Calculated properties

According to r²SCAN on r²SCAN+rVV10 geometries, one Ar atom in amorphous Si40O40N18C10H14 cell representing SiOCN with 11 at.% H (at one cell's bottleneck, in a ring of 9 Si, 2 C, 4 N and 3 O atoms, centred 1.92 Å from the nearest atom of the undisturbed glass, closest contact Ar to H 2.41 Å) (remark: not checked against measurements; the glass is a bond-switching model) has a barrier to permeation (highest point of the easiest path through the glass, relative to the free gas) of 1.44 eV and a barrier to diffusion (highest point of the easiest path through the glass, relative to the lowest site) of 1.53 eV.
At the DFT (r2SCAN) level, an O vacancy near the interface of monoclinic HfO2(001) on amorphous SiO2 (2.5 Å into the monoclinic HfO2 from interface 1, total charge 0, reaction: among the atoms of the O vacancy + H2, a step that breaks Hf-H and forms Hf-H and Hf-H) (remark: one path at one site in one model; the start was held apart, and is no minimum; not checked against measurements) shows an energy of the initial state relative to the neutral site alone and H2 in the gas of 0.18 eV.
At the HSE06 on r²SCAN geometries level, an O atom (bonded to 2 In, 1 Ga and 1 Zn at 1.93 to 2.35 Å) in amorphous oxide with a metal composition of In:Ga:Zn = 5:1:6 (defect-free, quenched sample 1) (remark: such values missed their lab check; a learned potential made the glass) shows a quadrupole coupling C_Q of ¹⁷O of 3.44 MHz.
At the DFT (r2SCAN) level, a free-standing 0.42 nm thick (110) film of RuAl (ruthenium aluminide) in #221 (2 atomic layers) shows a relaxed interlayer spacing (layers 1 and 2 from the top) of 2.175 Å.
At the r²SCAN+rVV10 level, atomic Br adsorbed on Ru(0001), with a quarter layer of O in hcp hollows (2×2) (coverage 0.99 per nm²) (remark: not checked against measurements) shows an adsorption energy (negative if bound) of -3.33 eV and an adsorption energy (against half a free Br2 molecule) of -2.16 eV.
According to ωB97M-V without VV10//ωB97X-D3(BJ), gaseous PMe2(NHtBu) (name: (tert-butylamino)dimethylphosphine) has a dipole moment of 1.34 D.
At the HSE06 on r²SCAN geometries level, an O atom (neighbours Ga at 1.97 Å (which has 4 O), Ga at 2.02 Å (5 O), In at 2.17 Å (6 O), Ga at 2.24 Å (4 O); 2.66 Å from the defect) at an O vacancy (charge +1; the missing O was bonded to 3 Ga; nearest metals Ga at 1.6 Å, Ga at 1.9 Å, Ga at 2.2 Å, In at 3.2 Å and Ga at 3.7 Å) in amorphous oxide of In and Ga in the atomic ratio 1:2 (remark: not checked against measurements; a learned potential made the glass; this form is never the stable one in HSE06) shows an isotropic ¹⁷O hyperfine coupling of -116 MHz, a principal ¹⁷O hyperfine value (smallest in size) of -96.0 MHz, a principal ¹⁷O hyperfine value (middle in size) of -96.0 MHz and a principal ¹⁷O hyperfine value (largest in size) of -156 MHz.
According to DD-PBE0 on HSE06 geometries, Tc on Si's site in α-quartz SiO2 in P3221 (charge +2, spin 1/2, about C2 symmetry, nucleus: O with 2 Si at 1.58 to 1.62 Å, 3.91 Å from the atom with the most spin, mean of 2 alike) has an isotropic ¹⁷O hyperfine coupling a of -0.45 MHz, an axial ¹⁷O hyperfine coupling b (A∥ = a + 2b) of -0.46 MHz, a quadrupole coupling eQVzz/h of ¹⁷O of -5.62 MHz and a net spin on the atom (in its Voronoi cell) of 0.001 electrons.
According to ωB97M-V/SMD//B3LYP-D4, the aqueous cleavage of the Si-O bond of Si(OH)2F-OSiH3 (a cluster model of SiO2) by water (helped by H3PO4) (3 further explicit waters, etchant at 1 mol/L, associative path) (remark: this method missed its lab check; a structure keeps a stray imaginary mode) has a Gibbs energy of the third intermediate relative to the separated reactants (adduct, 25 °C) of 46.0 kJ/mol.
At the LAK + Boltzmann transport with a constant relaxation time level, Ti8C5 in #166 (r2SCAN structure) (remark: the same calculation in r2SCAN missed its lab check on Hall coefficients for a constant mean free path) shows an ordinary weak-field Hall coefficient at 295 K (negative if electron-like) (field along a) of 6.91 ×10⁻¹⁰ m³/C, an ordinary weak-field Hall coefficient at 295 K (negative if electron-like) (field along c) of 2.37 ×10⁻¹⁰ m³/C and an ordinary weak-field Hall coefficient at 295 K (negative if electron-like) (averaged over directions) of 5.40 ×10⁻¹⁰ m³/C.
At the G0W0 from r²SCAN level, free-standing monolayer TiS3 shows a calculated band gap of 1.37 eV.
At the PBE0-D3(BJ)//ωB97X-D3(BJ) level, the gas-phase dissociation Al(NH2) → Al + NH2 (remark: not checked against measurements) shows a bond dissociation energy at 0 K of 4.21 eV.